Simulation summary

- B27 titanium monosilicide(110) surface, 6.3 Å slab: vdW-DF-cx density of states within about 0.2 eV of the Fermi level 0.784 states/eV per atom